Relaxed structures from a DFT study of Be on Al's site at the Al core of the 30° Shockley partial in AlAs (F-43m)

They can include metastable forms and reference structures, such as a clean host or a free molecule. Learned potentials proposed many of the starting structures, and made any amorphous part.

The defect in the dipole's cell (Al287As288Be, charge -1), relaxed in r2SCAN:
576
Lattice="21.4726 -19.6914 0.9582 20.3661 19.6914 -0.876 0 0 16.0645" pbc="T T T"
As 12.513 9.428 -0.377
Al 14.848 10.25 -0.254
Al 28.769 10.232 -0.314
As 17.216 6.145 -0.205
As 24.187 6.13 -0.177
Al 26.5 6.942 -0.233
Al 19.542 6.955 -0.173
As 19.512 9.412 -0.186
As 26.465 9.401 -0.236
Al 21.833 10.225 -0.182
As 14.869 12.705 -0.227
Al 17.198 13.519 -0.153
Al 24.145 13.498 -0.177
Al 17.287 3.692 -0.139
Al 24.261 3.672 -0.12
As 21.832 12.683 -0.146
As 17.265 15.974 -0.064
As 24.168 15.958 -0.1
Al 15.238 0.42 0.038
Al 22.072 0.398 0.028
Al 19.591 16.803 -0.041
As 12.993 -0.459 0.126
Al 26.921 -2.866 0.224
Al 13.015 -2.923 0.28
As 29.358 -6.938 0.382
As 31.822 -3.55 0.381
Al 10.743 -6.31 0.465
Al 31.684 -6.014 0.472
As 10.778 -3.897 0.47
As 8.401 -7.016 0.593
Al 6.099 -2.9 0.711
Be 34.08 -2.824 0.833
As 6.149 -0.426 0.851
Al 3.908 0.445 0.958
As 41.276 -0.424 1.065
Al 38.966 0.396 1.129
As 34.209 -0.517 1.225
As 4.236 2.889 1.207
Al 6.594 3.692 1.272
As 6.655 6.152 1.373
Al 34.545 3.739 1.475
As 34.584 6.193 1.511
As 32.243 2.996 1.63
Al 9 6.947 1.553
Al 11.348 10.29 1.606
As 11.44 2.823 1.664
As 13.706 6.145 1.708
Al 29.958 7.001 1.656
As 29.938 9.45 1.675
As 9.597 -0.613 1.757
Al 13.763 3.687 1.783
Al 27.729 3.676 1.825
As 20.707 6.134 1.842
As 27.664 6.14 1.768
Al 23.026 6.947 1.832
Al 16.038 6.964 1.79
As 16.02 9.421 1.766
As 22.992 9.405 1.822
Al 18.348 10.236 1.82
Al 25.307 10.216 1.781
As 25.298 12.674 1.814
As 30.091 -0.435 1.919
As 18.458 2.863 1.891
As 25.422 2.856 1.892
Al 20.778 3.677 1.902
As 18.361 12.693 1.856
Al 20.681 13.511 1.873
Al 23.052 16.804 1.936
As 23.258 -0.422 2.037
Al 25.569 0.397 2.002
As 20.735 15.971 1.958
As 16.305 -0.414 2.101
Al 11.786 0.408 2.053
Al 18.61 0.41 2.053
As 18.759 -16.826 2.209
Al 21.068 -15.991 2.17
As 21.142 -13.528 2.247
Al 21.14 -6.149 2.25
As 21.082 -3.691 2.18
Al 16.439 -2.871 2.21
Al 23.403 -2.877 2.182
Al 16.524 -12.696 2.308
Al 23.464 -12.707 2.255
As 16.53 -10.237 2.332
As 23.492 -10.246 2.282
Al 18.844 -9.423 2.286
Al 25.82 -9.427 2.324
As 18.823 -6.964 2.268
As 25.815 -6.968 2.295
As 14.139 -3.706 2.308
As 28.118 -3.684 2.267
Al 30.466 -2.845 2.265
Al 32.262 0.621 2.262
Al 14.18 -6.167 2.351
Al 28.147 -6.14 2.36
Al 9.563 -3.015 2.397
As 30.499 -10.269 2.466
Al 11.894 -9.456 2.464
As 11.88 -7.005 2.496
As 32.845 -6.931 2.504
Al 7.238 -6.207 2.612
Al 35.18 -6.095 2.719
As 7.253 -3.755 2.668
As 35.181 -3.645 2.704
Al 7.499 0.418 2.737
Al 37.535 -2.898 2.896
As 2.84 -0.422 2.975
Al 0.544 0.417 3.032
As 37.81 -0.439 3.114
Al 35.49 0.341 3.17
As 7.818 2.828 3.265
As 35.663 2.837 3.438
Al 33.432 6.988 3.539
Al 10.187 3.6 3.605
As 10.182 6.082 3.59
As 12.512 9.426 3.638
Al 31.151 3.804 3.666
As 31.104 6.244 3.659
Al 12.511 6.953 3.693
Al 28.78 10.242 3.698
As 14.943 2.86 3.831
As 28.889 2.854 3.822
As 17.211 6.137 3.812
As 24.192 6.134 3.837
Al 19.539 6.952 3.844
Al 26.505 6.954 3.78
As 19.514 9.41 3.829
As 26.471 9.413 3.779
Al 21.835 10.227 3.834
Al 14.844 10.254 3.759
As 14.861 12.716 3.779
Al 24.16 13.509 3.839
As 21.949 2.857 3.919
Al 17.277 3.68 3.882
Al 24.26 3.674 3.893
As 21.844 12.689 3.869
Al 17.193 13.519 3.865
As 17.241 15.977 3.947
As 24.215 15.975 3.914
As 26.695 -0.423 4.045
Al 22.098 0.402 4.034
Al 29.006 0.373 3.957
Al 19.571 16.803 3.974
As 19.796 -0.419 4.054
Al 15.084 0.412 4.076
As 22.221 -16.812 4.171
Al 17.591 -16.006 4.227
Al 24.548 -15.982 4.181
As 17.608 -3.696 4.214
As 24.583 -3.696 4.211
Al 19.917 -2.874 4.18
Al 26.913 -2.871 4.239
As 12.746 -0.426 4.19
As 17.666 -13.536 4.299
As 24.626 -13.522 4.266
Al 19.979 -12.71 4.262
Al 26.959 -12.703 4.329
As 20 -10.246 4.291
As 26.997 -10.24 4.346
Al 22.321 -9.427 4.286
As 15.354 -6.976 4.342
As 22.308 -6.967 4.266
Al 17.662 -6.153 4.278
Al 24.635 -6.153 4.289
Al 12.957 -2.882 4.301
As 13.069 -10.257 4.441
Al 15.374 -9.432 4.352
Al 29.333 -9.415 4.449
As 29.349 -6.943 4.396
As 31.711 -3.586 4.377
Al 10.688 -6.15 4.489
Al 31.684 -6.068 4.479
As 10.644 -3.658 4.501
As 8.393 -6.994 4.608
Al 6.17 -2.898 4.722
Al 34.106 -2.862 4.776
As 6.436 -0.432 4.817
Al 4.092 0.414 4.944
Al 32.296 0.651 4.861
As 41.208 -0.423 5.094
Al 38.905 0.406 5.158
As 4.266 2.871 5.214
As 34.432 -0.452 5.251
Al 6.612 3.681 5.271
As 6.663 6.144 5.377
Al 34.571 3.74 5.466
As 34.593 6.194 5.528
As 32.283 2.983 5.647
Al 9.004 6.943 5.562
Al 11.348 10.278 5.623
As 11.395 2.793 5.705
As 13.694 6.126 5.728
Al 29.953 7.007 5.682
As 29.936 9.455 5.694
Al 13.74 3.662 5.809
Al 27.72 3.68 5.814
As 27.659 6.143 5.781
Al 23.028 6.945 5.846
Al 16.03 6.954 5.804
As 16.015 9.415 5.777
As 22.991 9.403 5.838
Al 18.346 10.23 5.834
Al 25.306 10.212 5.798
As 25.292 12.668 5.836
As 18.463 2.863 5.905
As 25.414 2.856 5.905
Al 20.783 3.677 5.917
As 20.709 6.133 5.858
As 18.363 12.689 5.866
Al 20.684 13.511 5.884
Al 23.056 16.808 5.935
As 30.286 -0.365 5.958
Al 18.624 0.41 6.037
Al 25.536 0.397 6.033
As 20.738 15.972 5.961
As 16.326 -0.42 6.054
As 23.234 -0.426 6.066
As 18.742 -16.82 6.224
Al 21.057 -15.988 6.187
As 21.08 -3.693 6.202
Al 16.439 -2.876 6.209
Al 23.4 -2.879 6.201
As 21.137 -13.526 6.263
Al 16.531 -12.693 6.322
Al 23.459 -12.699 6.272
As 23.492 -10.239 6.298
Al 18.845 -9.422 6.305
Al 25.822 -9.421 6.343
As 18.821 -6.964 6.29
As 25.822 -6.959 6.312
Al 21.139 -6.15 6.269
As 14.141 -3.714 6.285
As 28.129 -3.666 6.283
Al 30.464 -2.797 6.313
Al 11.655 0.394 6.272
As 16.532 -10.235 6.354
Al 11.894 -9.46 6.447
As 11.882 -7.011 6.443
Al 14.185 -6.173 6.35
Al 28.157 -6.13 6.379
As 30.498 -10.273 6.481
As 32.838 -6.939 6.528
Al 7.233 -6.219 6.641
Al 9.534 -3.011 6.634
As 7.229 -3.771 6.723
Al 35.182 -6.147 6.751
As 35.221 -3.689 6.845
Al 37.572 -2.883 6.933
As 2.869 -0.415 6.919
Al 0.566 0.418 7
Al 7.365 0.443 6.96
As 37.768 -0.423 7.175
As 9.539 -0.604 7.256
Al 35.462 0.425 7.295
As 7.779 2.862 7.303
As 35.663 2.887 7.47
Al 10.164 3.616 7.636
As 10.173 6.093 7.609
Al 33.428 6.996 7.552
Al 31.128 3.748 7.659
As 31.113 6.204 7.665
Al 12.508 6.952 7.71
As 12.512 9.425 7.656
Al 28.77 10.231 7.717
As 14.966 2.862 7.844
As 28.857 2.879 7.828
As 17.215 6.147 7.827
Al 26.501 6.941 7.799
As 19.512 9.412 7.846
As 26.465 9.4 7.797
Al 14.85 10.239 7.779
As 14.874 12.699 7.806
Al 29.038 0.426 7.91
As 21.947 2.854 7.938
Al 17.286 3.692 7.894
Al 24.261 3.671 7.912
As 24.187 6.129 7.855
Al 19.542 6.955 7.859
Al 21.832 10.225 7.85
As 21.832 12.684 7.886
Al 17.207 13.513 7.88
Al 24.145 13.499 7.855
As 24.165 15.959 7.932
As 26.731 -0.414 8.032
As 17.27 15.971 7.969
Al 19.6 16.804 7.991
As 19.76 -0.416 8.078
Al 15.238 0.42 8.07
Al 22.072 0.398 8.06
As 22.227 -16.812 8.178
Al 24.556 -15.984 8.184
As 17.591 -3.69 8.232
As 24.588 -3.69 8.227
Al 19.904 -2.872 8.197
As 12.993 -0.459 8.158
Al 17.604 -15.994 8.253
As 17.67 -13.528 8.319
As 24.629 -13.524 8.273
Al 19.982 -12.706 8.281
Al 26.964 -12.714 8.339
As 20.005 -10.244 8.308
Al 22.324 -9.425 8.304
As 22.313 -6.965 8.283
Al 17.651 -6.149 8.296
Al 24.639 -6.149 8.305
Al 13.015 -2.923 8.313
Al 26.917 -2.864 8.256
As 26.997 -10.248 8.36
Al 15.363 -9.428 8.369
As 15.338 -6.968 8.362
As 29.344 -6.949 8.415
As 31.693 -3.596 8.406
As 13.049 -10.236 8.457
Al 29.332 -9.422 8.466
Al 10.743 -6.31 8.497
Al 31.676 -6.078 8.507
As 10.778 -3.897 8.502
As 8.401 -7.016 8.624
Al 6.097 -2.9 8.743
Al 34.051 -2.822 8.861
As 6.148 -0.426 8.883
Al 3.907 0.445 8.99
As 41.279 -0.423 9.097
Al 38.975 0.406 9.162
As 4.235 2.888 9.239
As 34.216 -0.377 9.258
Al 6.594 3.691 9.305
As 6.653 6.151 9.405
Al 34.547 3.741 9.507
As 34.585 6.194 9.543
Al 8.999 6.944 9.586
Al 11.348 10.277 9.643
As 11.44 2.823 9.697
As 32.238 3.014 9.664
As 13.706 6.144 9.741
Al 29.958 7.001 9.687
As 29.938 9.45 9.707
As 9.596 -0.613 9.789
Al 13.763 3.687 9.816
As 27.664 6.138 9.801
Al 16.038 6.964 9.824
As 16.019 9.423 9.803
Al 25.307 10.216 9.813
As 25.298 12.674 9.846
As 18.458 2.863 9.923
As 25.423 2.855 9.925
Al 20.778 3.677 9.935
Al 27.73 3.675 9.859
As 20.707 6.134 9.874
Al 23.026 6.947 9.863
As 22.992 9.405 9.854
Al 18.348 10.234 9.853
As 18.361 12.692 9.891
Al 20.683 13.511 9.906
As 30.083 -0.435 9.952
Al 25.569 0.398 10.037
As 20.732 15.972 9.996
Al 23.051 16.804 9.97
As 16.305 -0.414 10.133
As 23.259 -0.422 10.07
Al 11.785 0.408 10.086
Al 18.61 0.41 10.085
As 18.758 -16.819 10.24
Al 21.071 -15.989 10.202
As 21.083 -3.691 10.213
Al 16.439 -2.871 10.242
Al 23.404 -2.877 10.217
As 21.142 -13.527 10.279
Al 16.526 -12.695 10.34
Al 23.464 -12.707 10.287
As 23.491 -10.246 10.315
Al 18.844 -9.423 10.318
As 18.823 -6.964 10.3
As 25.814 -6.969 10.329
Al 21.141 -6.149 10.283
As 14.139 -3.706 10.34
As 28.104 -3.688 10.306
Al 32.218 0.66 10.341
As 16.531 -10.237 10.364
Al 25.819 -9.428 10.358
Al 14.181 -6.168 10.383
Al 28.146 -6.145 10.402
Al 9.562 -3.015 10.428
Al 30.434 -2.836 10.354
As 30.496 -10.272 10.501
Al 11.895 -9.457 10.496
As 11.88 -7.006 10.528
As 32.841 -6.94 10.549
Al 7.238 -6.207 10.644
As 7.252 -3.755 10.7
Al 35.187 -6.149 10.766
Al 7.499 0.418 10.77
As 35.233 -3.692 10.864
Al 37.587 -2.891 10.948
As 2.84 -0.422 11.008
As 37.82 -0.434 11.148
Al 0.545 0.417 11.068
Al 35.515 0.366 11.254
As 7.818 2.828 11.298
As 35.665 2.853 11.477
Al 10.187 3.599 11.638
As 10.182 6.082 11.624
Al 33.433 6.988 11.574
Al 31.146 3.815 11.706
As 31.103 6.252 11.693
Al 12.511 6.952 11.727
As 12.512 9.425 11.676
Al 28.78 10.242 11.73
As 17.211 6.137 11.845
Al 26.505 6.954 11.812
As 26.471 9.413 11.811
Al 14.844 10.254 11.802
As 14.859 12.716 11.838
As 14.943 2.86 11.864
As 28.89 2.852 11.856
Al 17.277 3.68 11.914
Al 24.26 3.674 11.925
As 24.192 6.134 11.869
Al 19.539 6.952 11.877
As 19.514 9.41 11.862
Al 21.835 10.227 11.866
As 21.845 12.689 11.902
Al 17.193 13.519 11.901
Al 24.161 13.509 11.871
As 24.215 15.974 11.946
Al 29.005 0.37 12.003
As 21.949 2.857 11.951
As 17.242 15.975 12.007
Al 19.571 16.802 12.017
As 19.796 -0.419 12.086
As 26.694 -0.424 12.079
Al 15.084 0.412 12.108
Al 22.098 0.402 12.067
As 22.22 -16.811 12.205
Al 24.548 -15.982 12.213
As 17.608 -3.696 12.246
As 24.583 -3.695 12.248
Al 19.917 -2.874 12.212
As 12.746 -0.426 12.223
Al 17.598 -16 12.264
As 17.668 -13.532 12.333
As 24.626 -13.521 12.299
Al 19.981 -12.708 12.296
As 20.001 -10.245 12.324
Al 22.322 -9.426 12.32
As 22.308 -6.967 12.299
Al 17.662 -6.153 12.31
Al 24.635 -6.153 12.324
Al 12.956 -2.882 12.333
Al 26.914 -2.871 12.288
Al 26.959 -12.703 12.362
As 26.997 -10.239 12.379
Al 15.375 -9.432 12.385
As 15.354 -6.976 12.375
As 29.349 -6.942 12.433
As 31.714 -3.584 12.429
As 13.069 -10.258 12.474
Al 29.333 -9.415 12.486
Al 10.688 -6.15 12.521
Al 31.684 -6.067 12.53
As 10.644 -3.658 12.533
As 8.394 -6.994 12.64
Al 6.17 -2.898 12.754
As 6.436 -0.432 12.849
Al 34.101 -2.865 12.919
Al 32.289 0.653 12.932
Al 4.092 0.414 12.977
As 41.208 -0.423 13.129
Al 38.904 0.405 13.208
As 4.266 2.872 13.246
As 34.432 -0.445 13.299
Al 6.612 3.682 13.304
As 6.664 6.145 13.41
Al 34.572 3.74 13.516
As 34.593 6.195 13.563
Al 9.005 6.947 13.595
As 11.396 2.793 13.738
As 32.281 2.993 13.684
Al 29.951 7.01 13.718
As 29.936 9.457 13.728
Al 11.348 10.29 13.658
Al 13.74 3.662 13.842
Al 27.72 3.68 13.849
As 13.694 6.126 13.761
As 27.659 6.144 13.814
Al 16.03 6.954 13.838
As 16.017 9.413 13.814
Al 25.306 10.212 13.83
As 18.463 2.863 13.937
As 25.414 2.857 13.938
Al 20.782 3.677 13.95
As 20.709 6.133 13.89
Al 23.028 6.945 13.878
As 22.991 9.402 13.87
Al 18.346 10.231 13.867
As 18.362 12.689 13.902
As 25.293 12.668 13.868
Al 20.683 13.51 13.917
As 30.283 -0.38 13.997
As 20.741 15.971 13.998
Al 23.057 16.808 13.969
As 16.325 -0.42 14.086
As 23.234 -0.425 14.098
Al 18.624 0.409 14.069
Al 25.536 0.397 14.069
Al 21.057 -15.988 14.221
As 21.078 -3.693 14.235
Al 16.439 -2.876 14.241
Al 23.398 -2.879 14.236
As 18.742 -16.82 14.26
As 21.138 -13.525 14.297
Al 23.459 -12.699 14.305
As 23.493 -10.238 14.331
Al 18.845 -9.422 14.338
As 18.821 -6.964 14.323
As 25.824 -6.957 14.345
Al 21.139 -6.15 14.302
As 14.14 -3.714 14.317
As 28.146 -3.661 14.322
Al 11.655 0.394 14.305
Al 16.531 -12.693 14.358
As 16.532 -10.235 14.387
Al 25.823 -9.419 14.376
Al 14.185 -6.172 14.382
Al 28.158 -6.124 14.42
Al 30.503 -2.815 14.412
As 30.5 -10.27 14.515
Al 11.894 -9.459 14.48
As 11.882 -7.01 14.475
As 32.841 -6.93 14.57
Al 7.234 -6.219 14.673
Al 9.534 -3.011 14.666
Al 35.175 -6.091 14.8
As 7.23 -3.771 14.755
As 35.161 -3.649 15.003
Al 37.519 -2.891 14.983
As 2.869 -0.415 14.952
Al 0.566 0.417 15.035
Al 7.366 0.443 14.992
As 37.755 -0.427 15.209
As 9.539 -0.604 15.289
As 7.78 2.863 15.335
Al 35.435 0.398 15.385
As 35.66 2.872 15.511
As 10.174 6.095 15.641
Al 33.427 6.998 15.587
Al 10.165 3.618 15.668
Al 31.129 3.75 15.701
As 31.112 6.206 15.699
Al 12.508 6.957 15.742
Al 29.044 0.426 15.949
As 14.966 2.862 15.877
As 28.858 2.879 15.861
As 21.947 2.855 15.97
As 19.759 -0.416 16.11
As 26.734 -0.414 16.065
As 22.228 -16.812 16.211
Al 24.556 -15.983 16.217
Al 19.903 -2.872 16.229
Al 17.597 -16 16.291
As 24.63 -13.522 16.305
Al 19.98 -12.708 16.314
As 20.004 -10.245 16.34
Al 22.324 -9.425 16.337
As 22.312 -6.965 16.315
Al 17.651 -6.149 16.328
Al 24.639 -6.148 16.338
As 17.59 -3.69 16.264
As 24.589 -3.69 16.259
As 17.669 -13.532 16.353
Al 26.966 -12.711 16.371
As 27.001 -10.244 16.392
Al 15.363 -9.427 16.402
As 15.338 -6.967 16.394
As 13.049 -10.234 16.49
Al 29.336 -9.41 16.498
